Simulation summary

formula, case, functional, remark, ⁶⁷Zn quadrupolar coupling constant C_Q [MHz]
amorphous InGaZnO4, "Zn atom (bonded to 4 O at 1.91 to 2.03 Å), pristine structure from quench run 4", r2SCAN with semicore states, such values missed their lab check; a learned potential made the glass, 17.0